First-principles data

DD-PBE0 on HSE06 geometries run on diamond cubic Si, Co_i center, charge +1, spin 1, about Td symmetry, nucleus: Si with 4 Si at 2.35 to 2.36 Å, 4.78 Å from the atom with the most spin, mean of 4 alike (remark: the isotropic part lacks core polarization) finished: ²⁹Si isotropic hf coupling (A_xx + A_yy + A_zz)/3 = 2.63 MHz, axial spin-dipolar term b of the ²⁹Si A-tensor (A∥ = a_iso + 2b) = 0.01 MHz
HSE06 run on 4H-CSi, Al_Si-O_i complex, 4H polytype, charge 0, spin 1/2, on the quasi-cubic site of Si, about Cs symmetry, nucleus: Si with 4 C at 1.87 to 1.89 Å, 4.48 Å from the atom with the most spin, mean of 2 alike (remark: the isotropic part lacks core polarization) finished: ²⁹Si isotropic hf coupling (A_xx + A_yy + A_zz)/3 = -10.2 MHz, axial spin-dipolar term b of the ²⁹Si A-tensor (A∥ = a_iso + 2b) = -1.43 MHz
HSE06 run on α-quartz O2Si, Ag_i center, charge +2, spin 1/2, about C2 symmetry, nucleus: Si with 4 O at 1.58 to 1.69 Å, 2.89 Å from the atom with the most spin, mean of 2 alike (remark: the isotropic part lacks core polarization) finished: ²⁹Si isotropic hf coupling (A_xx + A_yy + A_zz)/3 = 5.82 MHz, axial spin-dipolar term b of the ²⁹Si A-tensor (A∥ = a_iso + 2b) = 0.40 MHz
r2SCAN on HSE06 geometries run on β-N4Si3 (P63/m), Y_Si center, charge +1, spin 1, about Cs symmetry, nucleus: Si with 4 N at 1.70 to 1.78 Å, 1.78 Å from the atom with the most spin (remark: the isotropic part lacks core polarization) finished: ²⁹Si isotropic hf coupling (A_xx + A_yy + A_zz)/3 = 22.0 MHz, axial spin-dipolar term b of the ²⁹Si A-tensor (A∥ = a_iso + 2b) = -0.53 MHz